[DFT (PBE)] TaWS4, V substituting for Ta in a sheet, 1 in 6 (remark: doubtful: it includes the strain energy of another functional's geometry): substitutional energy = 0.62 eV
[DFT (PBE)] cubic NiZnSb in F-43m, no. 216, Ag_Ni, 1 in 8 (remark: doubtful: it includes the strain energy of another functional's geometry): substitutional energy = 1.00 eV
[PBE+D3(BJ)] 4H-CdI2, S_I (site 1 of 2), 1 in 16: substitutional energy = 1.94 eV
[DFT (PBE)] cubic TiO2 in Fd-3m, no. 227, Ga_Ti, 1 in 8: substitutional energy = 6.21 eV